Crystal; Symmetry; System; Method; ΔEf [eV per atom]
La2WO5(O2); C2/c; -; r²SCAN+rVV10; -2.9
YAl2ThO5N; Pmc21; -; DFT-r2SCAN; -3.3
LaBaSbO5; C2/m; treated as non-magnetic; DFT-r2SCAN; -2.7
AlFe4Ge2Si4; I4/mmm; treated as non-magnetic; DFT-r2SCAN; -0.1